Calculated properties

Task: estimate the DFT (r2SCAN) result for Mg3TeO6 (R3).
Answer: number of 5s electrons per tellurium atom in filled states 0.7, centroid of the occupied Te 5s PDOS (E_VBM = 0) -8.79 eV, number of 5p electrons per tellurium atom in filled states 1.2, centroid of the occupied Te 5p PDOS (E_VBM = 0) -4.87 eV, number of 2p electrons per oxygen atom in filled states 5.3 and centroid of the occupied O 2p PDOS (E_VBM = 0) -1.86 eV

Q: What does DFT (r2SCAN) give for CePt3Al5 (Pnma)?
A: The number of 3p electrons per aluminum atom in filled states is 2.1 and the E_F-referenced center of mass of the occupied Al 3p partial DOS is -3.91 eV.

Task: estimate the DFT (r2SCAN) result for As1 Sc4 Se3 (Cmmm, orthorhombic).
Answer: number of 4p electrons per selenium atom in filled states 4.8 and E_F-referenced center of mass of the occupied Se 4p partial DOS -5.11 eV

Task: estimate the DFT (r2SCAN) result for MnCo3 (I4/mmm).
Answer: number of 3d electrons per manganese atom in filled states 5.7, E_F-referenced center of mass of the occupied Mn 3d partial DOS -2.50 eV, number of 3d electrons per cobalt atom in filled states 7.8 and E_F-referenced center of mass of the occupied Co 3d partial DOS -2.67 eV

Task: estimate the r2SCAN+rVV10 result for příbramite (CuSbSe2).
Answer: number of 3d electrons per copper atom in filled states 9.7, centroid of the occupied Cu 3d PDOS (E_VBM = 0) -2.08 eV, number of 5s electrons per antimony atom in filled states 1.9, centroid of the occupied Sb 5s PDOS (E_VBM = 0) -9.00 eV, number of 5p electrons per antimony atom in filled states 2.6 and number of 4p electrons per selenium atom in filled states 4.6

Q: What does DFT (r2SCAN) give for Ga1 Hf4 Pd1 (I422, tetragonal)?
A: The number of 5d electrons per hafnium atom in filled states is 3.0, the E_F-referenced center of mass of the occupied Hf 5d partial DOS is -1.63 eV, the number of 4d electrons per palladium atom in filled states is 9.1, the E_F-referenced center of mass of the occupied Pd 4d partial DOS is -4.32 eV, the number of 4s electrons per gallium atom in filled states is 1.1 and the E_F-referenced center of mass of the occupied Ga 4s partial DOS is -7.02 eV.

Task: estimate the r2SCAN+rVV10 result for LaSnBi3 (Pbcm).
Answer: number of 6s electrons per bismuth atom in filled states 1.8, E_F-referenced center of mass of the occupied Bi 6s partial DOS -10.88 eV, number of 6p electrons per bismuth atom in filled states 3.2 and E_F-referenced center of mass of the occupied Bi 6p partial DOS -2.51 eV

Q: What does DFT (r2SCAN) give for Am1 Mn1 S3 (Pnma, orthorhombic)?
A: The number of 3d electrons per manganese atom in filled states is 5.2, the E_F-referenced center of mass of the occupied Mn 3d partial DOS is -3.68 eV, the number of 6d electrons per americium atom in filled states is 1.9, the number of 5f electrons per americium atom in filled states is 6.5, the E_F-referenced center of mass of the occupied Am 5f partial DOS is -0.60 eV and the number of 3p electrons per sulfur atom in filled states is 4.6.

Task: estimate the DFT (r2SCAN) result for Pd7SnAs2 (I4/mmm).
Answer: number of 4s electrons per arsenic atom in filled states 1.6, E_F-referenced center of mass of the occupied As 4s partial DOS -12.38 eV, number of 4p electrons per arsenic atom in filled states 3.5 and E_F-referenced center of mass of the occupied As 4p partial DOS -4.98 eV

Q: What does DFT (r2SCAN) give for La7 Pt2 Zn1 (P4/mbm, tetragonal)?
A: The number of 5d electrons per lanthanum atom in filled states is 2.3, the E_F-referenced center of mass of the occupied La 5d partial DOS is -1.41 eV, the number of 4f electrons per lanthanum atom in filled states is 0.1, the E_F-referenced center of mass of the occupied La 4f partial DOS is -1.47 eV, the number of 5d electrons per platinum atom in filled states is 8.9 and the E_F-referenced center of mass of the occupied Pt 5d partial DOS is -3.57 eV.

Task: estimate the DFT (r2SCAN) result for Co2 Sn1 Y2 (Cmmm, orthorhombic).
Answer: number of 5p electrons per tin atom in filled states 3.1 and E_F-referenced center of mass of the occupied Sn 5p partial DOS -2.31 eV

Task: estimate the DFT (r2SCAN) result for Bi2 Mg1 Sc6 (P-62m, hexagonal).
Answer: number of 3d electrons per scandium atom in filled states 1.9, E_F-referenced center of mass of the occupied Sc 3d partial DOS -1.10 eV, number of 6s electrons per bismuth atom in filled states 1.7, E_F-referenced center of mass of the occupied Bi 6s partial DOS -11.51 eV, number of 6p electrons per bismuth atom in filled states 4.0 and E_F-referenced center of mass of the occupied Bi 6p partial DOS -3.15 eV

Task: estimate the DFT (r2SCAN) result for Ir1 Mo1 Zn2 (P4mm, tetragonal).
Answer: number of 4d electrons per molybdenum atom in filled states 5.5, E_F-referenced center of mass of the occupied Mo 4d partial DOS -2.57 eV, number of 5d electrons per iridium atom in filled states 8.1, E_F-referenced center of mass of the occupied Ir 5d partial DOS -3.32 eV, number of 3d electrons per zinc atom in filled states 10 and E_F-referenced center of mass of the occupied Zn 3d partial DOS -7.58 eV

Task: estimate the DFT (r2SCAN) result for Bi2 Ca1 O6 (P42/mnm, tetragonal).
Answer: number of 6s electrons per bismuth atom in filled states 1.0, centroid of the occupied Bi 6s PDOS (E_VBM = 0) -8.86 eV, number of 6p electrons per bismuth atom in filled states 1.1, centroid of the occupied Bi 6p PDOS (E_VBM = 0) -3.93 eV, number of 2p electrons per oxygen atom in filled states 5.0 and centroid of the occupied O 2p PDOS (E_VBM = 0) -1.93 eV

Q: What does DFT (r2SCAN) give for Ir5 La12 Rh2 (C2/m, monoclinic)?
A: The number of 5d electrons per lanthanum atom in filled states is 2.1, the E_F-referenced center of mass of the occupied La 5d partial DOS is -2.11 eV, the number of 4f electrons per lanthanum atom in filled states is 0.2, the E_F-referenced center of mass of the occupied La 4f partial DOS is -2.17 eV, the number of 4d electrons per rhodium atom in filled states is 8.3 and the E_F-referenced center of mass of the occupied Rh 4d partial DOS is -2.64 eV.

Q: What does r2SCAN+rVV10 give for Ca4Sb3 (I-43d)?
A: The number of 5s electrons per antimony atom in filled states is 1.8, the E_F-referenced center of mass of the occupied Sb 5s partial DOS is -8.24 eV, the number of 5p electrons per antimony atom in filled states is 4.8 and the E_F-referenced center of mass of the occupied Sb 5p partial DOS is -1.31 eV.

Task: estimate the DFT (r2SCAN) result for Ce1 Ga6 Pd1 (P4/mmm, tetragonal).
Answer: number of 5d electrons per cerium atom in filled states 2.1, E_F-referenced center of mass of the occupied Ce 5d partial DOS -2.75 eV, number of 4f electrons per cerium atom in filled states 1.2, E_F-referenced center of mass of the occupied Ce 4f partial DOS -0.41 eV, number of 4d electrons per palladium atom in filled states 9.2 and E_F-referenced center of mass of the occupied Pd 4d partial DOS -4.02 eV

Q: What does DFT (r2SCAN) give for Cu1 La1 Pd1 Sn2 (P21/m, monoclinic)?
A: The number of 5d electrons per lanthanum atom in filled states is 2.1, the E_F-referenced center of mass of the occupied La 5d partial DOS is -2.20 eV, the number of 4f electrons per lanthanum atom in filled states is 0.2, the E_F-referenced center of mass of the occupied La 4f partial DOS is -1.58 eV, the number of 4d electrons per palladium atom in filled states is 9.3 and the E_F-referenced center of mass of the occupied Pd 4d partial DOS is -3.53 eV.

Q: What does DFT (r2SCAN) give for Au2 In2 Ni1 Pd1 Zr2 (P-4m2, tetragonal)?
A: The number of 4d electrons per zirconium atom in filled states is 3.1, the E_F-referenced center of mass of the occupied Zr 4d partial DOS is -2.64 eV, the number of 3d electrons per nickel atom in filled states is 8.9, the E_F-referenced center of mass of the occupied Ni 3d partial DOS is -1.52 eV, the number of 4d electrons per palladium atom in filled states is 9.3 and the E_F-referenced center of mass of the occupied Pd 4d partial DOS is -3.19 eV.

Task: estimate the DFT (r2SCAN) result for Y3SbO3 (C2/m).
Answer: number of 4d electrons per yttrium atom in filled states 1.4, centroid of the occupied Y 4d PDOS (E_VBM = 0) -5.03 eV, number of 5s electrons per antimony atom in filled states 1.5, centroid of the occupied Sb 5s PDOS (E_VBM = 0) -9.49 eV, number of 5p electrons per antimony atom in filled states 4.0 and centroid of the occupied Sb 5p PDOS (E_VBM = 0) -2.45 eV

Q: What does DFT (r2SCAN) give for B3 Cs1 Eu1 H12 (P21212, orthorhombic)?
A: The number of 5p electrons per cesium atom in filled states is 6.0, the centroid of the occupied Cs 5p PDOS (E_VBM = 0) is -10.05 eV, the number of 5d electrons per europium atom in filled states is 1.0, the centroid of the occupied Eu 5d PDOS (E_VBM = 0) is -6.68 eV, the number of 4f electrons per europium atom in filled states is 7.0 and the centroid of the occupied Eu 4f PDOS (E_VBM = 0) is -0.06 eV.

Q: What does DFT (r2SCAN) give for Ga1 Ir1 Mn1 Ti1 (I-4m2, tetragonal)?
A: The number of 4s electrons per gallium atom in filled states is 1.2, the centroid of the occupied Ga 4s PDOS (E_VBM = 0) is -7.84 eV, the number of 4p electrons per gallium atom in filled states is 2.8 and the centroid of the occupied Ga 4p PDOS (E_VBM = 0) is -3.83 eV.

Task: estimate the r2SCAN+U result for Tl2WF6 (P21/c).
Answer: number of 2p electrons per fluorine atom in filled states 5.6 and centroid of the occupied F 2p PDOS (E_VBM = 0) -4.96 eV

Q: What does DFT (r2SCAN) give for Cu1 La1 Mn1 Si2 (I-4m2, tetragonal)?
A: The number of 5d electrons per lanthanum atom in filled states is 2.4, the E_F-referenced center of mass of the occupied La 5d partial DOS is -2.84 eV, the number of 4f electrons per lanthanum atom in filled states is 0.2, the E_F-referenced center of mass of the occupied La 4f partial DOS is -2.01 eV, the number of 3d electrons per manganese atom in filled states is 5.6 and the E_F-referenced center of mass of the occupied Mn 3d partial DOS is -3.12 eV.

Q: What does DFT (r2SCAN) give for As2 Hf1 Ni7 (I4/mmm, tetragonal)?
A: The number of 5d electrons per hafnium atom in filled states is 3.2, the E_F-referenced center of mass of the occupied Hf 5d partial DOS is -3.32 eV, the number of 3d electrons per nickel atom in filled states is 8.9, the E_F-referenced center of mass of the occupied Ni 3d partial DOS is -2.28 eV, the number of 4s electrons per arsenic atom in filled states is 1.6 and the E_F-referenced center of mass of the occupied As 4s partial DOS is -12.78 eV.

Task: estimate the DFT (r2SCAN) result for Co2 Ge2 Nd1 (I4/mmm, tetragonal).
Answer: number of 5d electrons per neodymium atom in filled states 2.3, E_F-referenced center of mass of the occupied Nd 5d partial DOS -2.64 eV, number of 3d electrons per cobalt atom in filled states 7.9, E_F-referenced center of mass of the occupied Co 3d partial DOS -1.93 eV, number of 4s electrons per germanium atom in filled states 1.4 and E_F-referenced center of mass of the occupied Ge 4s partial DOS -9.21 eV

Q: What does r2SCAN+U give for Cu1 K1 Na1 O7 P2 (P21/c, monoclinic)?
A: The number of 3p electrons per potassium atom in filled states is 6.0, the centroid of the occupied K 3p PDOS (E_VBM = 0) is -10.89 eV, the number of 3d electrons per copper atom in filled states is 9.2, the centroid of the occupied Cu 3d PDOS (E_VBM = 0) is -3.02 eV, the number of 3p electrons per phosphorus atom in filled states is 1.1 and the centroid of the occupied P 3p PDOS (E_VBM = 0) is -5.11 eV.

Task: estimate the r2SCAN+rVV10 result for La4 P1 Rh1 S2 (P2/m, monoclinic).
Answer: number of 3p electrons per phosphorus atom in filled states 3.8, E_F-referenced center of mass of the occupied P 3p partial DOS -2.50 eV, number of 3p electrons per sulfur atom in filled states 4.6 and E_F-referenced center of mass of the occupied S 3p partial DOS -4.31 eV

Q: What does r2SCAN+rVV10 give for La4 S2 Sb1 Si1 (P2/m, monoclinic)?
A: The number of 5s electrons per antimony atom in filled states is 1.4, the E_F-referenced center of mass of the occupied Sb 5s partial DOS is -9.01 eV, the number of 5p electrons per antimony atom in filled states is 3.6, the E_F-referenced center of mass of the occupied Sb 5p partial DOS is -2.16 eV, the number of 3p electrons per sulfur atom in filled states is 4.6 and the E_F-referenced center of mass of the occupied S 3p partial DOS is -4.18 eV.

Q: What does DFT (r2SCAN) give for Ni3 Rh1 Si2 (Pmc21, orthorhombic)?
A: The number of 3d electrons per nickel atom in filled states is 8.9, the E_F-referenced center of mass of the occupied Ni 3d partial DOS is -2.29 eV, the number of 4d electrons per rhodium atom in filled states is 8.4, the E_F-referenced center of mass of the occupied Rh 4d partial DOS is -3.25 eV, the number of 3p electrons per silicon atom in filled states is 3.0 and the E_F-referenced center of mass of the occupied Si 3p partial DOS is -4.81 eV.

Q: What does DFT (r2SCAN) give for NiInCr4S8 (F-43m)?
A: The number of 3d electrons per nickel atom in filled states is 8.7, the centroid of the occupied Ni 3d PDOS (E_VBM = 0) is -1.47 eV, the number of 5s electrons per indium atom in filled states is 0.9, the centroid of the occupied In 5s PDOS (E_VBM = 0) is -7.71 eV, the number of 5p electrons per indium atom in filled states is 1.5 and the number of 3d electrons per chromium atom in filled states is 4.7.

Q: What does DFT (r2SCAN) give for Cu4 Ni2 P6 Sr3 (Immm, orthorhombic)?
A: The number of 3d electrons per nickel atom in filled states is 8.9, the E_F-referenced center of mass of the occupied Ni 3d partial DOS is -2.10 eV, the number of 3d electrons per copper atom in filled states is 9.7, the E_F-referenced center of mass of the occupied Cu 3d partial DOS is -3.60 eV, the number of 3p electrons per phosphorus atom in filled states is 4.2 and the E_F-referenced center of mass of the occupied P 3p partial DOS is -3.82 eV.